Simulation summary

DFT (r2SCAN) gives As_Fe (next to 4 Fe and 4 Si) in Fe3Si [Fm-3m] (1 in 24) a unit cell dimension a of 5.676 Å, a mean dopant-site bond length (CN = 8) of 2.590 Å and a relative change in volume per atom of 2.965 %.